Q: What does optB88-vdW give for MgSn2CoO4 (Pm)?
A: The N(E) within ~0.4 eV of EF is 0.348 states/eV per atom and the largest on-site spin moment is 2.173 μB.

Q: What does PBE+D3(BJ) give for BiSbSe3 (C2/m)?
A: The Hill-averaged shear modulus GH is 24.67 GPa and the VRH-averaged elastic modulus E is 61.35 GPa.

Q: What does EAM (force field) give for the Pt-Au compound PtAu (R-3m) (ε_biax = -1.6% in the (0001) plane)?
A: The strain energy is 6.994 meV/atom and the mean biaxial stress (tension positive) is -4.050 GPa.

Q: What does DFT-PBEsol give for strontium silver chromium oxide (Sr2AgCrO4) (P4/mmm) (remark: not the ground state)?
A: The total magnetic moment per atom is 0.48 μB/atom.

Task: estimate the DFT-PBEsol result for cadmium zinc telluride (CdZn3Te4) (P-43m) (remark: without LO-TO splitting).
Answer: highest optical phonon frequency at Γ 177 cm⁻¹

Task: estimate the revPBE result for rubidium sodium copper bromide (RbNaCuBr4) (I-4m2) (remark: doubtful: the smearing may have much effect on the result).
Answer: largest on-site spin moment 0.000 μB

Task: estimate the PET-OMAD-S (machine-learned potential) result for Ta2CN (Pmmm) (P4/mmm-ordered).
Answer: volume 10.7 A^3/atom

Q: What does DFT-PBE give for cubic SrRuO3 (Pm-3m) (at 5 GPa) (remark: doubtful)?
A: The total magnetic moment per atom is 0.31 μB/atom.
In the lab, SrRuO3 (perovskite) at ambient pressure shows a saturation moment per atom of 0.32 μB (approximate, ground state).

Q: What does Stillinger-Weber (force field) give for Cd2SeTe (P3m1) (ε_biax = -1.5% in the (11-20) plane) (remark: without LO-TO splitting)?
A: The highest optical phonon frequency at Γ is 246 cm⁻¹.

Task: estimate the MACE-MPA-0 (machine-learned potential) result for yttrium scandium nitride (Y2Sc3N5) (I4/mmm) (remark: without LO-TO splitting).
Answer: highest optical phonon frequency at Γ 615 cm⁻¹

Task: estimate the MACE-MPA-0 (machine-learned potential) result for AuCuSn8 (C222).
Answer: volume 25.4 A^3/atom

Q: What does DFT-PBEsol give for gold germanide (AuGe2) (Fm-3m)?
A: The density is 9.467 g/cc, the mean nearest-neighbour distance is 2.691 angstrom, the unit-cell edge length a is 6.215 angstrom and the average of the 4 shortest interatomic distances from the Ge site is 2.691 angstrom.

Task: estimate the GFN1-xTB (tight binding) result for PbSi2N4 (Cc) (remark: without LO-TO splitting).
Answer: highest optical phonon frequency at Γ 929 cm⁻¹

Task: estimate the DFT-PBEsol result for gallium aluminum phosphide (Ga2AlP3) (P3m1) (uniaxial strain ε = -1.2% along [1-100]).
Answer: volume 20.2 A^3/atom

Q: What does rev-vdW-DF2 give for PbSi4C2Ge3 (R3m) (+2.4% biaxial strain in the (0001) plane, other dimensions held)?
A: The N(E) within ~0.2 eV of EF is 0.202 states/eV per atom, the strain energy is 11.29 meV/atom and the mean biaxial stress (tension positive) is 4.195 GPa.

Q: What does WC give for Ti7HfSi7Ge (Pm)?
A: The calculated energy gap is 0.00 eV.

Q: What does DFT-r2SCAN give for Ta2NbCo9 (R3m)?
A: The calculated energy gap is 0.00 eV.

Q: What does GLLB-SC give for an atomically thin sheet of tungsten molybdenum selenide (WMoSe4) (+1% in-plane biaxial strain)?
A: The me* is 0.38 m₀.

Task: estimate the DFT (LDA) result for ZrHfSrBaO6 (Pmmm) (uniaxial strain ∥ [001]: +1%, transverse dimensions constant).
Answer: me* 0.47 m₀

Q: What does PET-MAD-S 1.6 (machine-learned potential) give for indium aluminum nitride (InAlN2) (P3m1)?
A: The volume is 12.9 A^3/atom.

Task: estimate the DFT-HSE06 result for GeSe (Pnma) (at the lattice parameters of SnSe).
Answer: calculated energy gap 1.60 eV
Measurements on unstrained GeSe (orthorhombic) find a band gap of 1.2 eV (approximate value).

Task: estimate the DFT-r2SCAN result for rubidium manganese oxide (Rb2Mn8O17) (C2/m).
Answer: largest on-site spin moment 3.040 μB

Q: What does DFT (LDA) give for Pb2SiC (Pmm2) (uniaxial strain ε = -2.4% along [001])?
A: The N(E) within ~0.2 eV of EF is 0.347 states/eV per atom and the average electron speed at the Fermi level is 8.825 10⁵ m/s.

Q: What does DFT-PBE give for hafnium manganese tin germanide (HfMn6Sn4Ge2) (P6/mmm)?
A: The ΔEf is -0.17 eV atom⁻¹.